We ran r2SCAN on CaPtSn (Pnma) and found that its magnetic moment is 0.00 μB/atom.

We ran r2SCAN on TlTi3S6 (C2/m, No. 12) and found that its theoretical E_gap is 0.00 eV.